Q: What does HSE give for the V_{O}–Ca_{Ga} center in β-Ga2O3 (C2/m, #12) (charge 0, spin 1/2, on the O site with 3 Ga at a mean 1.91 Å and the Ga site with 6 O at a mean 2.00 Å, about C1 symmetry, nucleus: Ca with 5 O at 2.14 to 2.31 Å, part of the defect, 3.21 Å from the atom with the most spin) (remark: this charge is never the stable one; the isotropic part lacks core polarization)?
A: The ⁴³Ca hyperfine tensor eigenvalue of smallest absolute value is -24.4 MHz, the principal ⁴³Ca hyperfine coupling of middle magnitude is -24.4 MHz and the ⁴³Ca principal hyperfine constant A_3 (largest in magnitude) is -33.6 MHz.